DFT results

Task: estimate the HSE06@PBE result for scheelite-type SrMoO$_{4}$ (+1% uniaxial strain along [001]).
Answer: calculated band gap 5.5 eV

Q: What does GGA-PBEsol give for cubic InAgO (F$\bar{4}$3m) (on the lattice of NaAgO)?
A: The calculated band gap is 0.0 eV.

Task: estimate the PW91 result for trigonal MgCdSSe (P3m1) (-2.4% biaxial strain in the (10-10) plane, other dimensions held).
Answer: calculated band gap 1.4 eV

Q: What does r²SCAN give for trigonal MoRu$_{2}$Ni$_{2}$Al$_{4}$ (P3m1)?
A: The calculated band gap is 0.0 eV.

Q: What does LAK give for tetragonal Mg$_{2}$ZnO$_{3}$ (I4/mmm) (+0.8% uniaxial strain along [100])?
A: The calculated band gap is 3.4 eV.

Q: What does HSEsol give for CsRbMnHgF6 (I-4m2)?
A: The calculated band gap is 1.7 eV.

Q: What does PBE+D3(BJ) give for orthorhombic TaWMo$_{2}$S$_{8}$ (Imm2) (+3.6% biaxial strain in the (010) plane)?
A: The calculated band gap is 0.0 eV.

Task: estimate the GGA-PBEsol result for rhombohedral PdAu (R$\bar{3}$m) (+2.4% uniaxial strain along [1-100], other dimensions held).
Answer: calculated band gap 0.0 eV